First-principles data

## LaCo2Ga5 (space group Immm, No. 71)
r2SCAN results
ΔEf: -0.41 eV atom⁻¹

## CuPt-ordered GaAlAs2, neutral Al vacancy (VAl)
r2SCAN results
change in net magnetic moment per vacancy: 1.86 μB

## Sc2Pt3Si5 (space group Ibam), (101) surface
r2SCAN results
E_vac − EF: 4.44 eV

## 1T-TiS2 (space group P-3m1, No. 164)
r²SCAN+D4 results
total magnetic moment per atom: 0.00 μB/atom

## ZnB4O7 (space group Cmcm)
HSE06 results
total magnetic moment per atom: 0.00 μB/atom

## La8Si5ON14 (space group P-1, No. 2)
HSE06 results
theoretical Eg (direct): 3.40 eV
theoretical band gap with SOC: 3.40 eV

## Mg4CuIn3 (110) (space group P4/mmm, No. 123)
r2SCAN results
E_vac − EF: 3.98 eV

## In8SnSi7O28 (space group Cm, No. 8)
r²SCANh results
mean atomic volume: 12.2 A^3/atom